We ran r²SCAN on CaScNi$_{2}$Al$_{4}$ (No. 38) and found that its resistivity times mean free path along worst axis is 19.4 ×10⁻¹⁶ Ω m². When SrCu$_{6}$As$_{4}$ (No. 139) is calculated with r²SCAN, the energy of formation is -0.3 eV/atom. When Ti4SnSb (I4mm) is calculated with r²SCAN, the volume is 19 Å³/atom. We ran r²SCAN+U+rVV10 on MnH10C8O12 (P-1) and found that its electron mass (along a) is 1.1 m_e and its electron mass (at 2° from the normal to the ac plane) is 33 m_e. When C$_{14}$H$_{19}$CrNO$_{2}$S$_{2}$ (No. 2) is calculated with r²SCAN+rVV10, the hole mass (at 14° from [1−10]) is 25 m_e. We ran r²SCAN on MgRh$_{2}$Pt$_{8}$ (No. 12) and found that its resistivity times mean free path along worst axis is 12.3 ×10⁻¹⁶ Ω m² and its spin polarisation of current is 1 %. When BaInTe2 (P21/c) is calculated with r²SCAN+rVV10, the energy of formation is -1.1 eV/atom. When Rh$_{2}$Ge$_{3}$ (No. 12) is calculated with r²SCAN, the electrons per atom (filled shells, Rh 4d) is 8.4, the band centre from the Fermi level (filled shells, Rh 4d) is -2.98 eV, the electrons per atom (filled shells, Ge 4s) is 1.5, the band centre from the Fermi level (filled shells, Ge 4s) is -8.68 eV, the electrons per atom (filled shells, Ge 4p) is 2.5 and the band centre from the Fermi level (filled shells, Ge 4p) is -3.65 eV. We ran r²SCAN on Y$_{2}$NbRh$_{5}$Zn$_{2}$ (No. 127) and found that its reflectance (450 nm) is 45 %, its reflectance (550 nm) is 54 %, its reflectance (633 nm) is 58 % and its reflectance (650 nm) is 58 %. We ran r²SCAN on LiAcTh2N4 (Cmcm) and found that its electron density of states mass is 0.68 m_e, its effective density of conduction states at 300 K is 1.4e+19 per cm³, its distance to the next conduction band is 0.38 eV, its hole mass is 0.86 m_e, its hole density of states mass is 1.7 m_e and its effective density of valence states at 300 K is 5.6e+19 per cm³. When Ca$_{2}$Rh$_{2}$Al$_{3}$ (No. 12) is calculated with r²SCAN, the energy of formation is -0.7 eV/atom. When Ag$_{2}$InSnSe$_{4}$ (No. 31) is calculated with r²SCAN+rVV10, the resistivity times mean free path along worst axis is 960 ×10⁻¹⁶ Ω m². We ran r²SCAN on Sc$_{2}$RhCuIn$_{4}$ (No. 38) and found that its width of hyperbolic range is 0.00 eV and its mean interband ε2 from 800 to 2500 nm is 34. When LaTaO$_{4}$ (lanthanum tantalate) (No. 88) is calculated with r²SCAN, the energy of formation is -3.5 eV/atom. We ran r²SCAN on ordered Sr$_{0.75}$Ca$_{0.25}$ (No. 139) and found that its net moment is 0.2 μB/atom. We ran r²SCAN on Zr$_{3}$Ti$_{2}$Zn (No. 123) and found that its volume is 20 Å³/atom. When Ba4ZnIr2O10 (Cmc21) is calculated with r²SCAN, the gap slope with pressure is -0.6 meV/GPa, the theoretical gap slope with log volume is 0.06 eV, the theoretical least direct gap slope with log volume is 0.01 eV, the log moment slope with log volume is 0.19 and the hydrostatic bulk modulus is 91.9 GPa. We ran r²SCAN on Fe2Pd4Pt (Immm) and found that its plasma frequency is 4.49 eV, its rms Fermi velocity is 4.24 ×10⁵ m/s, its resistivity times mean free path is 11.3 ×10⁻¹⁶ Ω m², its lowest plasma frequency is 1.89 eV, its highest plasma frequency is 6.83 eV and its resistivity times mean free path along best axis is 5.05 ×10⁻¹⁶ Ω m². We ran r²SCAN on Y$_{5}$Ag$_{2}$Si$_{2}$ (No. 64) and found that its electrons per atom (filled shells, Y 4d) is 2.1, its band centre from the Fermi level (filled shells, Y 4d) is -1.74 eV, its electrons per atom (filled shells, Ag 4d) is 9.7, its band centre from the Fermi level (filled shells, Ag 4d) is -5.16 eV, its electrons per atom (filled shells, Si 3p) is 3.2 and its band centre from the Fermi level (filled shells, Si 3p) is -2.43 eV. When AgCrSe$_{2}$ (silver chromium diselenide) (No. 164) is calculated with r²SCAN, the energy above hull is 15 meV/atom, the cohesive energy is 3.42 eV/atom and the density is 6.65 g/cm³. When MgPtIrO$_{6}$ (No. 163) is calculated with r²SCAN, the energy of formation is -1.1 eV/atom. When Hg$_{3}$HfSe$_{2}$F$_{6}$ (No. 164) is calculated with r²SCAN, the electron density of states mass is 0.67 m_e, the effective density of conduction states at 300 K is 1.4e+19 per cm³, the distance to the next conduction band is 1.27 eV, the hole mass is 3.2 m_e, the hole density of states mass is 5.8 m_e and the effective density of valence states at 300 K is 3.5e+20 per cm³. When Ta$_{2}$RhAu (No. 47) is calculated with r²SCAN, the interband ε2 (3 eV) is 13 and the interband ε2 (5 eV) is 12. When La2Ce2H9 (I4/mmm) is calculated with r²SCAN, the volume is 13 Å³/atom. We ran r²SCAN on Rb3CePu2O9 (Cm) and found that its nearest neighbours (Pu–O) is 1.92 Å, its nearest neighbours (Ce–O) is 2.12 Å and its nearest neighbours (Rb–O) is 3.00 Å. When CoRuP (No. 62) is calculated with r²SCAN, the mean Bader charge (Co) is 0.22 e, the mean Bader charge (Ru) is 0.15 e and the mean Bader charge (P) is -0.37 e. When C$_{12}$H$_{15}$Cl$_{2}$NO$_{4}$ (No. 2) is calculated with r²SCAN+rVV10, the distance to the next valence band is 0.02 eV. When Ca2YWO6 (P21/c) is calculated with r²SCAN+U, the field gradient Vzz (W) is 13.5 ×10²¹ V/m² and the field gradient's asymmetry (W) is 0.74. We ran r²SCAN+U on NaHf$_{2}$VF$_{11}$ (No. 12) and found that its quadrupole coupling size (Hf) is 1351 MHz, its highest NQR line (Hf) is 268 MHz, its field gradient Vzz (V) is 0.42 ×10²¹ V/m², its field gradient's asymmetry (V) is 0.20, its quadrupole coupling size (V) is 0.530 MHz and its highest NQR line (V) is 0.113 MHz. We ran r²SCAN+rVV10 on C$_{14}$H$_{26}$CoO$_{6}$ (No. 2) and found that its elastic constant (C24) is -1.9 GPa, its elastic constant (C25) is -1.4 GPa, its elastic constant (C26) is 1.5 GPa, its elastic constant (C34) is 0.2 GPa, its elastic constant (C35) is 2.7 GPa and its elastic constant (C36) is -1.9 GPa. We ran r²SCAN on Ca$_{4}$AuGa$_{3}$ (No. 25) and found that its nearest neighbours (Au–Ga) is 2.64 Å, its nearest neighbours (Ga–Ga) is 2.68 Å, its nearest neighbours (Ca–Au) is 3.14 Å and its nearest neighbours (Ca–Ga) is 3.14 Å. We ran r²SCAN+rVV10 on KCeAlS$_{4}$ (No. 11) and found that its electron density of states mass is 23 m_e, its effective density of conduction states at 300 K is 2.8e+21 per cm³, its distance to the next conduction band is 0.00 eV, its hole mass is 0.63 m_e, its hole density of states mass is 1.2 m_e and its effective density of valence states at 300 K is 3.2e+19 per cm³.